Computed values

| Compound | System | Functional | Remark | E(+5/+4) − E_V, with E_V of amorphous InGa₃Zn₂O₈ [eV] | Trap level (+5/+4) below E_C of a-InGa₃Zn₂O₈ [eV] | E(+5/+4) − E_V, with E_V of amorphous HfO₂ [eV] | Trap level (+5/+4) below E_C of a-HfO₂ [eV] |
|---|---|---|---|---|---|---|---|
| nitrogen on the oxygen site near the interface of a-HfO₂ on a-InGa₃Zn₂O₈ | 2.3 Å into the amorphous InGa3Zn2O8 from interface 1, at a site bonded to 2 Ga + 1 In | HSE06 | one site in one model; includes a wider rearrangement of the stack; not converged with the cell's size; its depth differs with its charge; this method missed its lab check | 1.00 | 1.86 | 0.51 | 5.04 |